Calculated properties

Task: estimate the transition-state theory on r2SCAN+rVV10 (no better than guessing on published processes) result for the initial uptake of trichloro(cyclopentadienyl)hafnium with no inhibitor on bare Co(0001) surface relative to amorphous SiO2 with 4.1 OH nm⁻² (precursor gas at 10 Pa) (remark: this method missed its lab check on sticking probabilities; first steps on ideal surfaces, not a film's selectivity; one patch of a glass that a learned potential made; the slab has a lower form; this approach missed its lab check on selectivity; uptake on Co(0001) may be too high; uptake on SiO2 may be too low).
Answer: log10 of the uptake rate on Co(0001) over that on SiO2 (150 °C) 1.2, log10 of the uptake rate on Co(0001) over that on SiO2 (250 °C) 2.2 and log10 of the uptake rate on Co(0001) over that on SiO2 (350 °C) 2.6